PET-MAD-S 1.6 (machine-learned potential) predicts that PbGe5Si10 [#1] (remark: without LO-TO splitting) has a highest phonon wavenumber at q = 0 (without LO–TO splitting) of 492 cm⁻¹.
r2SCAN meta-GGA predicts that Sr4AlTaO8 [#12] has an atomic volume of 13.7 Å3/atom.
DFT (PBEsol) predicts that RbYOSe [#25] has a ΔHf of -1.99 eV per atom.
rVV10 predicts that ordered Sn0.5Ge0.5Se [#26] (-3% uniaxial strain along [100]) has a strain-induced change in total energy of 3.444 meV per atom and a uniaxial stress σ (positive in tension) of -1.375 GPa.
DFT-LDA gives SnPbSSe [Pm] (-2.25% uniaxial strain along [010]) (remark: doubtful: the gap is so narrow that the bands may be inverted) a harmonic mean of the directional hole effective masses of 0.341 m_0.
MACE-MPA-0 (machine-learned potential) gives Hf2VRh [P4/mmm] a G_Hill of 62.81 GPa, an E_VRH of 164.9 GPa, an elastic modulus C11 of 240.6 GPa, an elastic modulus C12 of 101.5 GPa, an elastic modulus C13 of 95.33 GPa and an elastic modulus C33 of 258.5 GPa.
DFT-LDA gives L12 Pt3In (-0.8% biaxial strain in the (111) plane) a calculated electronic band gap of 0.00 eV. As measured, unstrained Pt3In (Cu3Au type, Pm-3m) has a band gap of 0 eV (a metal, no gap).
HSE06 hybrid DFT predicts that Li8SiO6 [#185] has a calculated direct band gap of 6.728 eV.
DFT (PBEsol) predicts that HfCrO5 [#5] (at 8 GPa) (remark: doubtful) has an atomic volume of 10.7 Å3/atom.
DFT (PBE) gives MgZn7O8 [P3m1] (remark: doubtful: it includes the strain energy of another functional's geometry) a ΔHf of -1.58 eV per atom.
SevenNet-l3i5 (machine-learned potential) gives InAlPSb [#115] (-3% uniaxial strain along [100]) an atomic volume of 27.8 Å3/atom.
DFT (PBE) predicts that MgLi2 [#227] (remark: without LO-TO splitting) has a highest phonon wavenumber at q = 0 (without LO–TO splitting) of 488 cm⁻¹.
r²SCAN+D4 predicts that Bi2O2S [#139] (on the lattice of Bi2O2Se) has a calculated electronic band gap of 1.10 eV.
r2SCAN meta-GGA gives GaAl3N4 [Pm] (+2% biaxial strain in the (010) plane, other dimensions held) a lowest zone-center optical phonon frequency (negative if imaginary) of 179.7 cm⁻¹, a mean high-frequency relative permittivity of 4.564 and a directionally averaged long-wavelength refractive index of 2.136.
DFT (PBE) gives tetragonal La2CoO4 [#139] (-2% biaxial strain in the (110) plane) a density of states within about 0.2 eV of the Fermi energy of 0.364 states/eV per atom, a spin polarisation in the vicinity of the Fermi level of -65.59 %, a maximum spin magnetic moment on a single atom of 1.427 μ_B, a strain-induced change in total energy of 7.633 meV per atom and a mean in-plane normal stress in the tension-positive convention of -4.555 GPa. Experiment gives unstrained La2CoO4 (phase not stated) an ordered moment of 2.9 μB (single crystal, for Co, same in both magnetic phases, not corrected for zero-point reduction, neutron diffraction).
DFT (PBEsol) predicts that Hf3Ge3N8 [#146] has a CBM effective mass of 0.31 m_0.
DFT (PBE) predicts that VTaC2 [P-6m2] has an a of 3.612 Å, a unit-cell parameter c of 4.272 Å, a ρ of 8.806 g/cm³ and a nearest-neighbor distance averaged over all atoms of 2.085 Å.
rev-vdW-DF2 gives Ge3Cl8 [#14] (-1.6% uniaxial strain along [010]) (remark: doubtful) a CBM effective mass of 1.68 m_0.
PET-MAD-S 1.6 (machine-learned potential) gives W3CrO12 [#25] an atomic volume of 13.6 Å3/atom.
PBE+D3(BJ) predicts that BiSb5S6 [P3m1] has an atomic volume of 24.9 Å3/atom.
PBEsol+D3(BJ) predicts that AlB2As3 [#187] has a density of states within about 0.4 eV of the Fermi energy of 0.260 states/eV per atom.
DFT-LDA predicts that Ag2In2SSe3 [#5] (-0.75% uniaxial strain along [100]) has a strain-induced change in total energy of 0.165 meV per atom and a uniaxial stress σ (positive in tension) of -0.260 GPa.
GW (G0W0 from PBE) predicts that AlB3N4 [#187] has a calculated direct band gap of 4.245 eV.
DFT (PBE) predicts that wurtzite AlN [#186] (-1% uniaxial strain along [11-20]) has an average Poisson strain of 0.239 %.